At the HSE06 level, W incorporated on the Cr sublattice in CrFeAs in No. 189 (1 out of 9) (remark: not the ground state; doubtful: it includes the strain energy of another functional's geometry) shows a ΔE_sub of 0.29 eV.